Calculated properties

La2Rh3IrSi4 (P-4m2)
functional: r²SCAN
n(Ir 5d) per atom summed over filled states: 8.0
barycentre of the filled part of the Ir 5d band referenced to the Fermi energy: -3.43 eV
n(Si 3p) per atom summed over filled states: 2.7
barycentre of the filled part of the Si 3p band referenced to the Fermi energy: -3.66 eV

Fr2SnCl6 (Fm-3m)
functional: HSE06
computed band gap: 4.02 eV

Ca3CoIrO6 (C2/c)
functional: r²SCAN+U
Bader partial charge averaged over Ca sites: 1.59 e
Bader partial charge averaged over Co sites: 1.31 e
Bader partial charge averaged over Ir sites: 1.60 e
Bader partial charge averaged over O sites: -1.28 e

SmCd2 (P6/mmm)
functional: r²SCAN
real permittivity ε′ at 633 nm: -6.0
imaginary relative permittivity (2nk) at 633 nm: 12

Li6Pb2O7 (P-1)
functional: r²SCAN
computed smallest valence-to-conduction band separation at the same k-point: 1.97 eV
computed fundamental gap including spin–orbit effects: 1.94 eV

Ba2Fe7O18 (P-1)
functional: r²SCAN+U
conduction-band effective mass: 2.10 m_e

BaZrH2Cl8 (P-1)
functional: HSE06
computed band gap: 4.61 eV

YSc2As3 (P-3m1)
functional: r²SCAN
n(Y 4d) per atom summed over filled states: 2.0
n(Sc 3d) per atom summed over filled states: 1.7
n(As 4s) per atom summed over filled states: 1.6
barycentre of the filled part of the As 4s band referenced to the Fermi energy: -10.57 eV
n(As 4p) per atom summed over filled states: 4.0
barycentre of the filled part of the As 4p band referenced to the Fermi energy: -2.50 eV

C2H3Cl3GaN (Pnma)
functional: HSE06
computed band gap: 6.52 eV

KCa2ReN4 (Pmn21)
functional: r²SCAN shifted to the HSE06 gap
threshold energy for direct absorption of 1 per micrometer: 4.11 eV
computed energy difference ΔE (absorption onset minus band gap): 0.14 eV
threshold energy for direct absorption of 10 per micrometer: 4.15 eV
direct absorption coefficient at 589 nm: 0.00 per μm
ideal solar conversion efficiency of a 0.5 micron thick PV cell without phonon-assisted absorption: 0.0 %

NiSnAs (Pmn21)
functional: r²SCAN
product of resistivity and electron mean free path along the least favourable axis: 43.8 ×10⁻¹⁶ Ω m²

NaYRuH6 (F-43m)
functional: r²SCAN shifted to the HSE06 gap
threshold energy for direct absorption of 10 per micrometer: 5.40 eV
direct absorption coefficient at 589 nm: 0.00 per μm
ideal solar conversion efficiency of a 0.5 micron thick PV cell without phonon-assisted absorption: 0.0 %

MgHfPd6 (P4/mmm)
functional: r²SCAN
shortest Hf–Pd bond length: 2.79 Å
closest Pd–Pd contact distance: 2.79 Å
shortest Mg–Pd bond length: 2.80 Å

YPt7Ge2 (I4/mmm)
functional: r²SCAN
ε2^inter(0.5 eV): 59
ε2^inter(0.75 eV): 39
ε2^inter(1 eV): 26
ε2^inter(1.25 eV): 20
ε2^inter(1.5 eV): 23
ε2^inter(2 eV): 26

VWFe (P4/nmm)
functional: r²SCAN
intraband plasma frequency: 4.87 eV
root-mean-square Fermi velocity: 5.40 ×10⁵ m/s
resistivity–mean free path product (ρλ): 12.2 ×10⁻¹⁶ Ω m²
ħω_p,min: 4.38 eV
ħω_p (max): 5.10 eV
product of bulk resistivity and mean free path (ρ0λ) along the optimal axis: 11.1 ×10⁻¹⁶ Ω m²

Rh2ZnSn4 (R-3m)
functional: r²SCAN
Rh 4d partial density of states at the Fermi level per eV per Rh atom: 0.37
Zn 3d partial density of states at the Fermi level per eV per Zn atom: 0.011
Sn 5s partial density of states at the Fermi level per eV per Sn atom: 0.062
Sn 5p partial density of states at the Fermi level per eV per Sn atom: 0.35

NbFe2Pt3 (P4/mmm)
functional: r²SCAN
density of states at the Fermi level with spin-orbit coupling: 0.47 per eV per atom
cohesive energy with SOC: 5.62 eV/atom

Hf2WO4(PO4)2 (Pbcn)
functional: HSE06
computed band gap: 5.45 eV

C13H10BrN3O2 (P-1)
functional: r²SCAN+rVV10
shortest C–H bond length: 1.08 Å
shortest C–O bond length: 1.22 Å
shortest C–N bond length: 1.32 Å
closest C–C contact distance: 1.35 Å
shortest C–Br bond length: 1.91 Å

Na2ZnGe (Cmcm)
functional: r²SCAN
bulk modulus: 26 GPa

BaSF (C2/m)
functional: r²SCAN
stiffness coefficient c46: -5.3 GPa

NiRhTe4 (P2/m)
functional: r²SCAN+rVV10
real permittivity ε′ at 633 nm: -5.6
imaginary relative permittivity (2nk) at 633 nm: 24

YAlSn (Cmcm)
functional: r²SCAN
stiffness coefficient c11: 134 GPa
stiffness coefficient c12: 60.7 GPa
stiffness coefficient c13: 32.2 GPa
stiffness coefficient c22: 107 GPa
stiffness coefficient c23: 25.4 GPa
stiffness coefficient c33: 176 GPa

Ag5Al2 (P-1)
functional: r²SCAN
Bader partial charge averaged over Ag sites: -0.40 e
Bader partial charge averaged over Al sites: 0.99 e